First-principles data

compound; symmetry; case; functional; surface formation energy [J m-2]
ε-InSe (112̄4) surface; P6̄m2; -; r2SCAN+rVV10; 0.71
Ga₃BN₄ (0 1 0) surface; Cm; -; r2SCAN meta-GGA; 1.38
Mg4ZnSe5; Cmc21; (110) surface; r2SCAN meta-GGA; 0.48
Li5Mg2Ag5; C2/m; (311) surface; r2SCAN meta-GGA; 0.78